{"formula": "OsCaS3", "sg": "No. 221", "xc": "PBEsol", "net magnetization [μB/atom]": 0.33}
{"formula": "SnZnBr6", "sg": "No. 148", "xc": "PET-OMat-S (machine-learned potential)", "elastic modulus C44 [GPa]": 12.31}
{"formula": "ordered Ba0.25Ca0.75O", "sg": "No. 12", "xc": "rigid-ion Morse (force field)", "softest optical mode frequency at q = 0 (negative if unstable) [cm⁻¹]": 110.8}
{"formula": "SnNaP", "sg": "No. 186", "xc": "RPBE", "V/N [Å³/atom]": 27.6}